{"formula": "(101)-oriented alpha-cristobalite SiO2 with 4.9 Q3 Si-OH surface sites per nm²", "case": "band of the Si-O stretch of OH bonded to Si (mixed with the bend of OH bonded to Si; motion of the slab's own bonds; 4 modes per cell) at the reacting site before the step O-H* + Si(nPr)(OMe)3 → O-Si(nPr)(OMe)2* + MeOH, in-plane cell area of 1.6 nm²", "xc": "rev-vdW-DF2", "remark": "not checked against measurements", "infrared intensity (per cell, field normal to the surface) [km/mol]": 280}
{"formula": "H–Si(110) (one Si–H bond per surface Si)", "case": "band of the Si-H stretch of SiH bonded to three Si (12 modes per cell), in-plane cell area of 1.3 nm²", "xc": "DFT (PBEsol)", "remark": "not checked against measurements", "infrared intensity (per cell, field normal to the surface) [km/mol]": 93}
{"formula": "(0001) face of beta-Si3N4 carrying 6.0 NH2 sites and 6.0 NH sites per nm²", "case": "band of the rock of CH3 bonded to Si (the highest in wavenumber of 3 such; 2 modes per cell) at the reacting site after the step N-H* + SiMe2(NMe2)2 → N-SiMe2(NMe2)* + HNMe2, in-plane cell area of 1.5 nm²", "xc": "rev-vdW-DF2", "remark": "not checked against measurements; the product may have lower forms", "infrared intensity (per cell, field normal to the surface) [km/mol]": 6.3}